Computed values

cobalt chromium silicide (Co2CrSi) (Fm-3m, No. 225) by r²SCAN -> Co–Cr nearest-neighbor distance 2.42 Å, Co–Si nearest-neighbor distance 2.42 Å
lanthanum zinc antimonide (La2ZnSb) (Amm2, No. 38) by r2SCAN+rVV10 -> largest local spin moment inside an integration sphere 0.21 μ_B